Formula & Space group & Theory & Remark & Formation energy [eV per atom] \\
\hline
Sc$_{8}$Fe$_{3}$RuPd$_{4}$ & I4/mmm, tetragonal & TM & doubtful: it includes the strain energy of another functional's geometry & -0.5 \\
YCo2Ge2 & P4/nmm & PBEsol & - & -0.6 \\
Au3Ag2In2 & P-1 & PBEsol & doubtful: it relaxed to a cell whose proportions differ from the given one's by over 8% & -0.1 \\
L12 Pd3Sn & Pm-3m & PBEsol & - & -0.5 \\
Sr$_{2}$Ca$_{2}$Mg$_{2}$P$_{2}$BiSb & Cm, monoclinic & SevenNet-l3i5 (machine-learned potential) & - & -1.0 \\
Sb4As2Te3Se & Cm & MACE-MPA-0 (machine-learned potential) & doubtful: it includes the strain energy of another functional's geometry & -0.1 \\
VAu$_{3}$ & P6$_{3}$/mmc, hexagonal & PBEsol & not the ground state & 0.1 \\
Sc$_{4}$Pd$_{2}$CuIn & R$\bar{3}$m, rhombohedral & HSE06 & doubtful: it includes the strain energy of another functional's geometry & -0.7 \\